First-principles data

When MgZr<sub>2</sub>Au (P4mm) is calculated with DFT-r2SCAN, the volume is 21 Å3/atom. When SrCa<sub>3</sub>Au<sub>2</sub>Sb<sub>2</sub> (P-4m2) is calculated with DFT (LDA), the volume is 25 Å3/atom. We ran DFT-PBEsol on Cd3HgSeTe3 (Amm2) and found that its volume is 26 Å3/atom. We ran BEEF-vdW on MgZnS<sub>2</sub> (I4<sub>1</sub>/amd) and found that its volume is 17 Å3/atom.